Calculated properties

## Ti₆Fe₅Ru intermetallic (space group Immm, #71)
r2SCAN results
electrons per atom (filled shells, Ti 3d): 2.9
band centre from the Fermi level (filled shells, Ti 3d): -2.53 eV
electrons per atom (filled shells, Fe 3d): 7.0
band centre from the Fermi level (filled shells, Fe 3d): -2.07 eV
electrons per atom (filled shells, Ru 4d): 7.4
band centre from the Fermi level (filled shells, Ru 4d): -3.28 eV

## Mg₂Pt₄Cu₃ intermetallic (space group C2/m, #12)
r2SCAN results
mean Bader basin volume (Mg): 5.0 Å³
mean Bader basin volume (Pt): 20.3 Å³
mean Bader basin volume (Cu): 12.2 Å³

## CuInTe2 (space group Pmn21)
r2SCAN+rVV10 results
reflectance (450 nm): 34 %
reflectance (550 nm): 28 %
reflectance (633 nm): 33 %
reflectance (650 nm): 34 %

## C₁₄H₃₂B₂CoO₁₈ (space group P1̄, #2)
r2SCAN+rVV10 results
electron effective mass: 24.00 electron masses

## TaReSi (space group Ima2)
r2SCAN results
mean Bader charge (Ta): 1.33 e
mean Bader charge (Re): -0.82 e
mean Bader charge (Si): -0.51 e

## CaCu5-type SrPt₅
r2SCAN results
reflectance (450 nm): 61 %
reflectance (550 nm): 65 %
reflectance (633 nm): 62 %
reflectance (650 nm): 62 %

## BaTi₄N₆ (barium titanium nitride) (space group Cmcm, #63)
r2SCAN results
hole mass (along a): 0.68 m_e
hole mass (along b): 1.6 m_e
hole mass (along c): 2.7 m_e

## CrFe2C (space group Pnma)
r2SCAN + spin-orbit coupling results
spin magnetisation: 0.59 T

## Ca₂Rh₂AsP (space group Pmc2₁, #26)
r2SCAN results
interband ε2 (3 eV): 10
interband ε2 (5 eV): 5.6

## Nb₄Fe₃Si₅ (niobium iron silicide) (space group Amm2, #38)
r2SCAN results
volume: 13.3 Å³ per atom

## Rb₂CeSe₃ (rubidium cerium selenide) (space group C2/m, #12)
r2SCAN + spin-orbit coupling results
valence spin splitting: 0.00 meV
valence spin splitting coefficient α: 0.00 eV Å
conduction spin splitting: 0.00 meV
conduction spin splitting coefficient α: 0.00 eV Å

## Na₂MgCrH₆ (sodium magnesium chromium hydride) (space group P4/mmm, #123)
r2SCAN results
permittivity at 633 nm (ε1): 1.7
permittivity at 633 nm (ε2): 0.49

## Sc₂PTe (space group P6₃/mmc, #194)
r2SCAN results
computed band gap with spin-orbit coupling: 0.00 eV

## Na4LaSc3Se8 (space group R-3m)
r2SCAN results
electron effective mass: 0.87 electron masses

## ZnMnCl₆ (zinc manganese chloride) (space group P3̄1m, #162)
r2SCAN+U+rVV10 shifted to the HSE06 gap results
computed onset above band gap: 0.23 eV
onset of direct absorption at 10 per μm: 2.46 eV
direct absorption at 589 nm: 0.00 per μm
efficiency of an ideal solar cell 0.5 μm thick by direct absorption: 14.3 %

## Na₂Co(SeO₄)₂·2H₂O (space group P1̄, #2)
r2SCAN+U results
quadrupole coupling size (Co): 102 MHz
highest NQR line (Co): 20.4 MHz
field gradient Vzz (Se): -3.08 ×10²¹ V/m²
field gradient's asymmetry (Se): 0.25

## Hf₃Si (hafnium silicide) (space group Pm3̄m, #221)
r2SCAN results
mean Bader charge (Hf): 0.59 e
mean Bader charge (Si): -1.76 e

## Cs₂Pt(CN)₄Br₂ (space group C2/c, #15)
r2SCAN results
electron density of states mass: 3.5 m_e
effective density of conduction states at 300 K: 1.7e+20 per cm³
distance to the next conduction band: 0.00 eV
hole mass: 5.7 m_e
hole density of states mass: 7.6 m_e
effective density of valence states at 300 K: 5.2e+20 per cm³

## LaRhIrSnP (space group P4/nmm, #129)
r2SCAN results
states at Fermi level with spin-orbit coupling: 0.36 per eV per atom

## Zr₉S₂ (zirconium sulfide) (space group I4₁/amd, #141)
r2SCAN results
field gradient Vzz (S): 1.82 ×10²¹ V/m²
field gradient's asymmetry (S): 0.66
quadrupole coupling size (S): 3.05 MHz
highest NQR line (S): 1.63 MHz

## Li2CePrO2Te2 (space group P4mm)
r2SCAN results
nearest neighbours (Ce–O): 2.38 Å
nearest neighbours (Pr–O): 2.40 Å
nearest neighbours (Li–Te): 2.73 Å

## GdNiBi (space group F-43m)
r2SCAN results
computed band gap: 0.36 eV

## CaYAgTe₂S (space group Cmcm, #63)
r2SCAN+rVV10 results
quadrupole coupling size (S): 6.87 MHz
highest NQR line (S): 3.97 MHz

## K₃CeTa₂O₉ (potassium cerium tantalum oxide) (space group P3̄m1, #164)
r2SCAN results
states at the Fermi level: 0.35 per eV per atom

## C19H20Ru (space group P-1)
r2SCAN+rVV10 results
electron mass (at 2° from a): 4.3 m_e
electron mass (at 8° from the normal to the ac plane): 14 m_e
electron mass (at 9° from c): 46 m_e

## NaCu2AcF8 (space group I422)
r2SCAN shifted to the HSE06 gap results
refractive index at long wavelengths: 1.49
electronic permittivity: 2.21
refractive index at 589 nm: 1.50
birefringence at long wavelengths: 0.023
birefringence at 589 nm: 0.024
Abbe number: 83

## AgPaSiO₅ (space group C2/c, #15)
r2SCAN shifted to the HSE06 gap results
refractive index at long wavelengths: 1.85
electronic permittivity: 3.42
refractive index at 589 nm: 1.88
birefringence at long wavelengths: 0.054
birefringence at 589 nm: 0.059
Abbe number: 36

## Ba₂CuAs₃ (barium copper arsenide) (space group Fmmm, #69)
r2SCAN+rVV10 results
reflectance (450 nm): 42 %
reflectance (550 nm): 41 %
reflectance (633 nm): 41 %
reflectance (650 nm): 41 %

## LaRh₆SiSb₃ (space group P6̄m2, #187)
r2SCAN results
electrons per atom (filled shells, Si 3p): 2.6
band centre from the Fermi level (filled shells, Si 3p): -4.56 eV
electrons per atom (filled shells, Sb 5s): 1.5
band centre from the Fermi level (filled shells, Sb 5s): -10.58 eV
electrons per atom (filled shells, Sb 5p): 3.2
band centre from the Fermi level (filled shells, Sb 5p): -4.47 eV

## SrRh₂(SeO₃)₄ (space group P2/m, #10)
r2SCAN results
electron mass (along b): 0.99 m_e
electron mass (at 14° from a): 3.6 m_e
electron mass (at 14° from the normal to the ab plane): 5.0 m_e

## Mg₃Ag₄In₂Ga₂ intermetallic (space group P3̄m1, #164)
r2SCAN results
quadrupole coupling size (Ga): 15.2 MHz
highest NQR line (Ga): 7.59 MHz

## SrCu₂Sb₂O₄Se₂ (space group I4/mmm, #139)
r2SCAN+rVV10 results
absorption of a small sphere in water (400 to 700 nm): 8.7 μm²/μm³
absorption of a small sphere in water (700 to 1350 nm): 21 μm²/μm³